Calculated properties

When a sheet of W2Mo3S9Se (space group Cm) (2 layers) is calculated with r2SCAN+D3(BJ), the cleaving energy is 0.5 J m⁻².
We ran DFT-PBEsol on Cu2GeS3 (copper germanium sulphide) (space group Cmc2_1) and found that its lowest optical-branch frequency at the BZ center (negative for an imaginary mode) is 61.90 cm^-1.
When HfGe3O8 (space group C2/m) is calculated with HSE12, the calculated maximum gap around the Fermi energy is 4.512 eV and the calculated gap between the highest occupied and lowest unoccupied levels is 4.512 eV.
We ran optPBE-vdW on a two-dimensional (2D) nanosheet of Hf3TiS2Se6 (space group C2/m) (2 layers) and found that its electron affinity (EA) is 5.5 eV.
When Hf2ZrC2N(11-20) surface (space group P3m1) (8.1 Å film) is calculated with DFT-r2SCAN, the calculated E_gap is 0.0 eV.
We ran DFT-HSE06 on neutral Sc on the Mg site (Sc_Mg) in MgScCu4 (space group F-43m) (48-atom cell, from the pure elements) (remark: doubtful: it includes the strain energy of another functional's geometry) and found that its E_f is 0.5 eV.
We ran DFT-PBEsol on EuCdSn (space group P6_3mc) and found that its a-axis lattice constant is 4.887 Å, its unit cell dimension c is 7.591 Å, its density is 8.105 g/cc, its mean nearest-neighbour (NN) spacing is 2.999 Å and its smallest interatomic separation is 2.889 Å.
When a neutral vacancy on the In sublattice (V_In) in Sc10In3Sb3 (space group P-62m) (32-atom cell) is calculated with AM05, the density of states within about 0.4 eV of the Fermi energy is 0.956 states/eV per atom.
We ran rMS-RPBEl on BaMg2AuSi(100) surface (space group I4mm) (4.5 Å film) and found that its vacuum work function is 2.3 eV.
We ran DFT-PBEsol on La3Zn2Sn2(100) surface (space group Immm) (8.9 Å film) and found that its surface energy σ is 1.1 J m⁻².
We ran PBEsol+D3 on Zn3SnSi2O9 (space group C2) and found that its average electron effective mass is 0.44 mₑ.
When half-Heusler HfRhAs (space group F-43m) is calculated with DFT (LDA) (remark: doubtful: the gap is so narrow that the bands may be inverted), the average electron effective mass is 0.11 mₑ.
We ran r2SCAN+D3(BJ)+SOC on Ga-site Zn (Zn_Ga) in Pd5GaP (space group P4/mmm) (1 in 4) and found that its density of states within about 0.4 eV of the Fermi energy is 0.204 states/eV per atom.
When GaAl2P3(110) surface (space group Cmc2_1) (7.6 Å film) is calculated with SCAN (remark: doubtful: it includes the strain energy of another functional's geometry), the surface energy σ is 0.9 J m⁻².
We ran DFT-PBEsol on a neutral vacancy on the Ca sublattice (V_Ca) in Ca2Ir4ZnGe3 (space group P-4m2) (30-atom cell, from the pure elements) and found that its E_f is 3.8 eV.
We ran DFT-PBEsol on CoNi3 (space group R-3m) and found that its bulk elastic modulus is 234 GPa.